First-principles data

Formula; Symmetry; Case; Method; Remark; Result
COOH adsorbed on F-precovered Mo(110) with 7.1 F atoms per nm²; -; 1.12 nm² cell; optB88-vdW//rev-vdW-DF2; the same calculation in rev-vdW-DF2 missed its lab check on clean surfaces; "formation energy referenced to gas-phase H2O, CH4 and H2 0.84 eV; adsorption energy penalty vs. the clean surface (positive = weaker binding) 0.33 eV"
near-interface V_O at Si(001)/SiO2, interface model 2; -; 5.0 Å into the amorphous SiO2 from interface 1, total charge 0, reaction: Si-Si + H2O → Si-OH + H-Si; RPBE + transition-state theory with a kT/h prefactor; "one path at one site in one model; may include a change elsewhere in the stack; not checked against measurements"; "common logarithm of the forward rate coefficient in s⁻¹, with zero-point correction, at 125 °C -4.9; common logarithm of the forward rate coefficient in s⁻¹, with zero-point correction, at 400 °C 2.6; base-10 logarithm of the reverse rate constant (s⁻¹) including zero-point energy at 125 °C -19.7; base-10 logarithm of the reverse rate constant (s⁻¹) including zero-point energy at 400 °C -6.1"
wurtzite aluminum nitride; P6_3mc; K_i, in the lowest form on its migration path; r2SCAN; "depends on the cell's size; a rival form or path lies close; not checked against measurements"; "min eig(P_ij), elastic dipole tensor, q = +1, E_F − E_VBM = 0 (positive for expansion) 13.8 eV; elastic dipole tensor, middle principal component, q = +1, E_F at VBM, positive if the defect expands the lattice 13.8 eV; maximum eigenvalue of the elastic dipole tensor P_ij for q = +1 and E_F = E_VBM (positive = expansive) 45.2 eV"
hexagonal mercury; P6/mmm; r2SCAN structure; HSE06 + Boltzmann transport with a constant mean free path; "the same calculation in r2SCAN missed its lab check; the lattice has imaginary phonons at 295 K in one or more functionals"; "apparent carrier concentration from the magnitude of the mean Hall coefficient at 295 K 0.596 ×10²² cm⁻³; Hall mobility per nm of mean free path at 295 K 3.91 cm²/(V s)"
Ba-doped tetragonal (P42/nmc) ZrO2 with Ba on 3.12% of cation sites and compensating vacancies on 1.56% of O sites; -; clamped to the polar phase's (001) plane at -2% biaxial strain, in its own lowest orientation, one quasi-random Zr31BaO63 cell; r2SCAN+rVV10; this method missed its lab check; energy relative to the polar orthorhombic Pca2_1 film 26.8 meV per formula unit
monoclinic hafnium oxide; -; F_O-F_O associate, charge -1, spin 1/2, on the O site with 3 Hf at a mean 2.08 Å and the O site with 3 Hf at a mean 2.08 Å, about C1 symmetry, nucleus: Hf with 6 O at 2.03 to 2.39 Å and 1 F at 2.33 Å, 3.56 Å from the atom with the most spin; HSE06; "hardly checked against measurements for such a metal; the orbital term is left out, and may be large; the isotropic part lacks core polarization"; "isotropic hyperfine coupling constant of ¹⁷⁷Hf -34.6 MHz; axial part (A∥ − A_iso)/2 of the ¹⁷⁷Hf hyperfine tensor -1.37 MHz"
the aqueous cleavage of the Si-N bond of Si(SiH3)(NH2)2-NHSiH3 (a cluster model of silicon-rich nitride) by HF with H3O⁺; -; 3 further explicit waters, etchant at 1 mol/L, its parts already together, associative path; PBE0-D3(BJ)/SMD//B3LYP-D4; this method missed its lab check; "free energy of the pre-reaction complex with respect to the isolated reactants at 25 °C -28.9 kJ/mol; relative free energy ΔG of the adduct IM1 at 25 °C (separated reactants taken as zero) -91.8 kJ/mol; Gibbs energy of the Si–O bond-forming transition state (TS2) at 25 °C measured from the reactants at infinite separation -56.2 kJ/mol; Gibbs energy ΔG of the 2nd intermediate (addition complex) relative to the infinitely separated reactants at 25 °C -70.7 kJ/mol; Gibbs energy ΔG at 25 °C of the third intermediate (an adduct) referenced to infinitely separated reactants -61.5 kJ/mol; ΔG(isolated reactants → TS4 with 2 H transfers) at 25 °C -62.2 kJ/mol"
tetragonal (P42/nmc) ZrO2 with Ni on 9.38% of the cation sites and compensating vacancies on 4.69% of the O sites; -; stress-free, one quasi-random Zr29Ni3O61 cell; r2SCAN+rVV10; not checked against measurements; tr(ε_∞)/3 5.07
Pt; Fm-3m; cleavage through a sheet of Cu on Pt sites in the (111) plane, 3.72 Cu per nm² or 1 per 4 primitive cells of the plane, neutral cell, cut between atomic planes 2.27 Å apart, with Cu on the relaxed surface after cleaving; r2SCAN; a lower, probably false magnetic state was set aside; "q_Bader(Cu) 0.43 e; minimum Cu-Pt distance 2.722 Å; height of copper relative to the outermost substrate atom -0.04 Å"
trigonal ditantalum nitride; P-3m1; carbon atoms randomly occupying nitrogen lattice sites, 3.0 per 100 lattice sites, or 9% of the N sites; PBEsol; -; "typical C–C nearest-neighbor distance 4.72 Å; typical distance d(C–N) to the closest N atom 3.08 Å; typical distance d(C–Ta) to the closest Ta atom 2.16 Å; typical N–N nearest-neighbor distance 3.08 Å; typical distance d(N–Ta) to the closest Ta atom 2.16 Å; typical Ta–Ta nearest-neighbor distance 2.96 Å"
fluorinated α-Al2O3 (0001) surface with an F coverage of 15.3 nm⁻²; -; ligand transfer F* + Si(CH3)3(NMe2) → NMe2* + SiF(CH3)3, which hands NMe2 to a top Al atom (originally bonded to 3 O and 3 F), 1.37 nm² cell; r2SCAN+rVV10; -; "N-Al separation at the saddle point (bond formed in the reaction) 1.81 Å; Si-F separation at the saddle point (bond formed in the reaction) 1.94 Å; silicon-nitrogen distance in the transition-state geometry, for the bond that breaks 2.41 Å; fluorine-aluminum distance in the transition-state geometry, for the bond that breaks 1.75 Å; minimum possible magnitude of the TS imaginary frequency 146 cm⁻¹"
cubic nickel monoaluminide; Pm-3m; vacancy-mediated Au diffusion, on Al's site, paired with a vacancy of Al; r2SCAN; "not checked against measurements; activation energies built on it missed their lab check"; "barrier to long-range 3D migration 2.64 eV; highest saddle-point energy for solute jumps, relative to the most stable solute–vacancy pair 2.64 eV"
a-InGaZnO4 (cooling rate 270 K/ps); -; "Ga atom (bonded to 4 O; 3.50 Å from the defect) at interstitial H (charge -1; as a hydroxyl; nearest metals In at 2.5 Å, In at 2.5 Å, In at 2.8 Å, Zn at 2.8 Å and In at 3.0 Å)"; LAK on r2SCAN geometries; "such values missed their lab check; a learned potential made the glass; metals trap two of the electrons, and in HSE06 such forms are almost never as stable as charge +1"; C_Q (e²qQ/h) of ⁷¹Ga 27.6 MHz
alpha-quartz silica; -; Ge_Si, net spin 0 μB at charge 0 and 1 μB at charge -1; HISS; "the same atoms are lower as another defect; one vibration describes it poorly; from an extrapolated curve; such barriers missed their lab check, and real ones can be far lower"; "height of the crossing point above the initial-state minimum in the configuration coordinate diagram, electron capture at q = 0 0.46 eV; activation barrier for capture of an electron at charge 0, Marcus model 0.39 eV; hole capture barrier from Marcus theory (initial charge state -1) 2.36 eV"
H-terminated Si(111) (one H per surface Si atom); -; etch step (*Si)3Si• + SF4(g) → (*Si)3SiF + SF3(g) (the dangling bond taking F from SF4), 1.15 nm² cell; HSE06-D3(BJ)//r2SCAN+rVV10 with a ωB97M-V cluster correction; "not checked against measurements; its electronic state is in doubt"; final-state energy relative to the separated reactants (products still adsorbed) -1.95 eV
otherwise clean silicon(001)-2×1 with one phosphorus atom in the nearest like top site not bonded to the site; -; "reaction SiH2* → SiH* + H* (decomposition of an adsorbed fragment; the group's H moves to a surface Si atom that is bonded to its site) bridging neighbouring atoms of two dimers in one row (Si and Si), 2.36 nm² cell"; transition-state theory on HSE06-D3(BJ)//r2SCAN+rVV10; r2SCAN+rVV10 missed its lab check on barriers; "log k (base 10, s⁻¹), 400 °C 5.2; log k (base 10, s⁻¹), 600 °C 7.1; log k (base 10, s⁻¹), 800 °C 8.3; log k (base 10, s⁻¹), 1000 °C 9.1"
the gas-phase dissociation TeO2Cl2 → TeO2Cl + Cl; -; -; PBE0-D3(BJ)//ωB97X-D3(BJ); not checked against measurements; dissociation energy at 0 K 2.20 eV
Pca2₁ Hf0.5Zr0.5O2 with an uncompensated oxygen-vacancy concentration of 3.12% of the O sublattice; -; stress-free, one quasi-random Hf16Zr16O62 cell, uniform polarization reversal with oxygen crossing the cation planes, through Pbcm; r2SCAN; "the same calculation in r2SCAN+rVV10 missed its lab check; real films switch at far lower fields"; "ideal coercive field from the steepest point of the switching energy profile, forward 15.3 MV/cm; ideal coercive field from the steepest point of the switching energy profile, backward 15.2 MV/cm"
cristobalite-like germanium diselenide; I-42d; Cl_Se, with the pure elements as reservoirs; r2SCAN+rVV10 with HSE06 band edges; not checked against measurements; "midgap formation energy 0.05 eV; most stable charge state with the Fermi level at midgap 1 e"
O-covered Ir(111) (0.25 ML, fcc sites, 2×2); -; N atom (bonded to O of the surface) of reacted NF3 (split into NO (with O from the slab, with no bond to the surface) and 3 × F (on Ir)), coverage 0.98 per nm²; PBEsol ΔSCF on r2SCAN+rVV10 geometries; "not checked against measurements; other products may be lower"; XPS chemical shift of N 1s vs. N bonded to 3 F in NF3(g) (adsorbate-free surface work function added) -7.69 eV
the reaction SiFI* → SiI* + F* on Si-terminated MnP-type RhSi(011) (axes b < a < c); -; -; harmonic transition-state theory on optB88-vdW//rev-vdW-DF2; the same calculation in rev-vdW-DF2 missed its lab check on barriers; "log10(k_1/s⁻¹), forward step, T = 200 °C 7.2; log10(k_1/s⁻¹), forward step, T = 300 °C 8.1; log10(k_1/s⁻¹), forward step, T = 400 °C 8.8; log10 of the backward rate constant in site⁻¹ s⁻¹ at 300 °C and unit coverages 8.5"
one Ga atom in Ta(110) (substitutional site, top surface layer); -; -; rev-vdW-DF2; this method missed its lab check on pure metals; "energy change on replacing one tantalum atom with gallium drawn from gaseous GaH3 less 3/2 H2, the removed atom going to solid tantalum -2.43 eV; energy change on moving the impurity to this site from an equivalent site 4.6 Å below the surface -0.69 eV"
ZrB2; P6/mmm; W migration by the vacancy mechanism, on Zr's site, paired with a vacancy of Zr; r2SCAN; "not checked against measurements; may not be converged with the cell's size"; E_b(solute–vacancy), with E_b > 0 for attraction 0.68 eV
hexagonal silicon carbide; P6_3mc; phosphorus occupying the carbon site at a single Shockley fault with (4,2) stacking on the (0001) plane, 6H polytype, Zhdanov numbers counted towards the Si face, charge +1; HSE06 on r2SCAN geometries; not checked against measurements; "dopant segregation energy at the site closest to the fault plane, taken from the side of the polar fault with the lower dopant energy, negative values meaning segregation is favored 0.079 eV; dopant segregation energy at the most favorable site near the fault, taken from the side of the polar fault with the lower dopant energy, negative values meaning segregation is favored -0.038 eV"
elementary step CH2CHCHCHO* + * → CH2CHCHCO* + H* on Ru(0001); -; -; optB88-vdW//rev-vdW-DF2; the same calculation in rev-vdW-DF2 missed its lab check; forward activation barrier from the adsorbed reactant 0.29 eV
one Cs atom on suspended graphene with a H-saturated double vacancy, each of its 4 edge atoms bearing one H; -; at the transition state for passing through; r2SCAN+rVV10; -; "distance of the atom from the monolayer mid-plane 0.00 Å; net atomic charge of Cs from Bader analysis 0.82 e; shortest Cs-H distance 2.48 Å; shortest Cs-C distance 2.56 Å; energy required to deform the sheet 5.52 eV"
Mn_4 cluster adsorbed on W(110); -; unreacted with the surface; RPBE; "the same calculation in r2SCAN+rVV10 missed its lab check; its magnetic state differs between methods"; energy of the heaped or upright form less the flat-lying form 1.40 eV
gaseous MgCp2(NMe3); -; -; PBE0-D3(BJ); -; "μ 4.65 D; HOMO eigenvalue -5.64 eV; calculated HOMO-LUMO energy gap 5.21 eV; zero-point vibrational energy (ZPVE) 762.8 kJ/mol; S° at T = 298 K 524 J/(mol K); strongest IR band position (harmonic) 783 cm⁻¹"
the reaction Mo((CH3)3CN)2(NH)* → Mo((CH3)3CN)2* + NH* on Mo/N-terminated β-Mo2N(001); -; -; rev-vdW-DF2; -; "TS Mo···N distance (bond cleavage) 2.94 Å; rigid-slab imaginary frequency at the first-order saddle point, given as a positive number 278 cm⁻¹; net adsorbate charge at the transition state from Bader analysis -1.30 e; ZPVE correction to the forward barrier height -0.04 eV"
the gas-phase dissociative electron attachment e⁻ + BHMe2 → BHMe + CH3⁻; -; -; r2SCAN-D4//ωB97X-D3(BJ); not checked against measurements; thermodynamic threshold (T = 0 K) 4.27 eV
the gas-phase dissociation BH3(SMe2)⁺ → BH2(SMe2)⁺ + H; -; -; ωB97M-V//ωB97X-D3(BJ); not checked against measurements; dissociation energy at 0 K 0.74 eV
wurtzite Al0.75Sc0.25N doped with 8.33% Lu on the cation sites; -; stress-free, one quasi-random Al32Sc12Lu4N48 cell, single domain; HSE06; the same calculation in r2SCAN+rVV10 missed its lab check; "piezo coefficient d33 19.6 pm/V; piezo coefficient d31 -7.3 pm/V; piezo coefficient d15 -2.6 pm/V; substrate-clamped piezoelectric response d33,f along c 10.99 pm/V"